At the r2SCAN meta-GGA level, LaGaO3 [Pm-3m] shows an energy above hull of 40 meV/atom, a cohesive energy of 5.98 eV/atom and a density of 7.31 g/cm³. When LaGaO3 (perovskite, Pnma) is measured, the density is 7.208 g/cm³ (from unit-cell volume).
At the HSE06 hybrid DFT level, HfO₆PdSr₂ [#14] shows an electronic permittivity of 5.32, a refractive index of 2.31, a birefringence of 0.006, a reflectance below the gap of 0.156 and an electronic polarisability of 18.1 Å³ per formula unit.
At the r2SCAN+U+rVV10 and HSE06 level, H₁₀N₄NiO₈S₂ [#2] shows an electronic permittivity of 2.59, an ionic permittivity of 3.51, a refractive index of 1.61, a birefringence of 0.020, a reflectance below the gap of 0.054 and an electronic polarisability of 17.1 Å³ per formula unit.
According to r2SCAN meta-GGA, ZnO [P3m1] (remark: signs depend on the cell's orientation) has a piezoelectric strain coefficient (d15) of -13.7 pC/N, a piezoelectric strain coefficient (d22) of 0.0 pC/N, a piezoelectric strain coefficient (d31) of -5.0 pC/N and a piezoelectric strain coefficient (d33) of 10.0 pC/N.